DFT results

Formula  Space group  Functional  Result  experiment
Mn2Tl2OF5  I4mm  r²SCAN+U  V/N 14.3 A^3/atom  -
Al2AgTe3Br  Cm  HSE06  calculated band gap 2.11 eV  -
SnLaLiP2  Pnma  r2SCAN  calculated minimum vertical gap between the valence and conduction bands 0.66 eV  -
CoWP  P-62m  r2SCAN  V/N 12.0 A^3/atom  -
KPd3Br7  P2  r²SCAN+rVV10  total magnetic moment per atom 0.00 μB/atom  -
Re3Se4Cl  P-1  PBE  mass density 7.51 g/cm³; E_hull (compound itself excluded from the hull) -50 meV/atom; E_coh 4.93 eV atom⁻¹  -
KNbF6 (potassium hexafluoroniobate)  R-3  PBE  mass density 2.09 g/cm³; E_hull (compound itself excluded from the hull) -64 meV/atom; E_coh 5.04 eV atom⁻¹  -
ZnFeC2O6  R-3  r²SCAN+U  maximum atomic magnetic moment μ_max 3.51 μB; saturation magnetisation μ_0M_s 0.00 T; energy gain of the FM state over the most stable alternative spin configuration -1 meV per magnetic atom  -
Ag2KF6  P4/m  r2SCAN  heat of formation -1.70 eV atom⁻¹  -
GaLuO3  P63/mmc  HSE06  calculated minimum vertical gap between the valence and conduction bands 4.54 eV; mass density 8.12 g/cm³  GaLuO3 (phase not stated): density = 8.8 g/cm³
Ti2VBr6  Pnn2  r²SCAN+rVV10  V/N 25.4 A^3/atom  -
europium orthochromite (CrEuO3)  -  r²SCAN+U  heat of formation -2.88 eV atom⁻¹  -